When a recoiling O atom in MgO (Fm-3m) (bonded to 6 Mg, 184-atom cell at 0 K, kicked along [-0.24 -0.73 1], 37° from pointing at a bonded neighbour, on a line that passes 0.7 Å from the O atom 2.9 Å ahead, one trajectory after a recoil of 24.8 eV) is calculated with RPBE on r2SCAN geometries (remark: not checked against measurements), the stored energy of the relaxed damage is 9.67 eV.
When an Li atom dissolved interstitially in amorphous Ta3N5 (charge +1, Fermi level at mid-gap, mean over cells' lowest sites) is calculated with PBEsol on r2SCAN geometries (remark: not checked against measurements; a learned potential made the glass), the solution energy with bulk lithium as the reference state is -2.80 eV and the solution energy relative to a free Li atom is -4.48 eV.
We ran PBE0-D3(BJ)/SMD//B3LYP-D4 on the wet-etch step in which HF in water breaks the Si-Sn bond of the SiGeSn cluster model SiH3-SnH3 (3 further explicit waters, etchant at 1 mol/L, associative path) (remark: this method missed its lab check; rough, as its top isn't a saddle) and found that its Gibbs energy of activation at 25 °C taken as the largest increase from the reactants or any preceding minimum is 87.4 kJ/mol and its base-10 logarithm of the per-bond Eyring rate in s⁻¹ at 25 °C and an etchant concentration of 1 mol L⁻¹ is -2.5.
When antipolar HfO2 (orthorhombic, Pbca, No. 61) with cation-site occupancies of 12.5% Al and 6.25% Ge and a compensating O-site vacancy fraction of 3.12% (stress-free, one quasi-random Hf26Al4Ge2O62 cell) is calculated with HSE06 on r2SCAN+rVV10 geometries (remark: not checked against measurements), the calculated electronic band gap (counting any defect levels) is 5.69 eV.
We ran ωB97X-D3(BJ) on gaseous ScBr2(NH2)⁻ (doublet, anion of: amidodibromoscandium) and found that its E_ZPE is 0.676 eV, its lowest normal-mode frequency (harmonic) is 55 cm⁻¹ and its maximum harmonic vibrational wavenumber is 3635 cm⁻¹.
We ran transition-state theory on rev-vdW-DF2//r2SCAN+rVV10 on the reaction OH* + Hacac → acac* + H2O (Hacac = acetylacetone (enol)) on model ruthenium native oxide, disordered RuO2 on Ru(0001), OH density 3.8 per nm² (1.57 nm² cell, gas at 10 Pa) (remark: this method missed its lab check on sticking probabilities; an unconfirmed saddle; its electronic state is in doubt; one patch of a glass that a learned potential made; with estimated vibrations) and found that its lg(r_net / s⁻¹) per site, competing pathways excluded, T = 150 °C is 1.0, its lg(r_net / s⁻¹) per site, competing pathways excluded, T = 250 °C is 0.5, its lg(r_net / s⁻¹) per site, competing pathways excluded, T = 350 °C is 0.1 and its lg(r_net / s⁻¹) per site, competing pathways excluded, T = 450 °C is -0.1.
We ran DFT (LDA) on a parallel bilayer of WS2 midway between AbA BcB and AbA CaC stacking (at +1% biaxial strain, sites lettered from the bottom, anions in capitals) (remark: not checked against measurements) and found that its relative energy with respect to AbA BcB stacking is 18.32 meV per unit cell and its vertical distance between the nearest atomic planes of adjacent layers is 3.064 Å.
When an O atom (bonded to 1 In, 1 Ga and 2 Zn; 3.22 Å from the defect) at an O vacancy holding two H (charge +2; as one H on metal and a hydroxyl; the missing O was bonded to 1 Ga and 3 Zn; nearest metals Ga at 1.8 Å, Zn at 2.1 Å, Zn at 2.3 Å, Zn at 2.8 Å and Zn at 3.3 Å) in amorphous mixed oxide of indium, gallium and zinc in the atomic proportions 1:3:6 is calculated with DFT-r2SCAN (remark: not checked against measurements; a learned potential made the glass; the structure isn't a minimum in HSE06; without the cell's charged background, about 0.2 eV higher per unit of positive charge; with the core hole its sign may differ), the initial-state oxygen 1s core-electron binding energy minus its mean value in the film without defects is 0.17 eV and the initial-state O 1s core-level binding energy shift relative to the same atom in the defect-free structure is 0.22 eV.